| compound | space group | theory | mean Bader basin volume (Ti) [Å³] | mean Bader basin volume (H) [Å³] |
|---|---|---|---|---|
| gamma-titanium monohydride | P42/mmc | r2SCAN meta-GGA | 13.5 | 6.2 |